{"formula": "amorphous SiO₂ surface bearing 4.1 OH groups per nm²", "case": "(cyclopentadienyl)tris(dimethylamido)hafnium adsorbed on a full inhibitor layer of CF3COOH (bound by CF3COOH + OH* → C2O2F3* + H2O; 3.4 per nm²), less one molecule per cell,, 1.45 nm² surface unit cell, gas-phase pressure of 10 Pa", "xc": "transition-state theory on rev-vdW-DF2//r2SCAN+rVV10", "remark": "not checked against measurements; one patch of a glass that a learned potential made; the slab has a lower form; with estimated vibrations", "log10 of the equilibrium fractional coverage by the intact molecule, ignoring reactions (250 °C)": -9.8}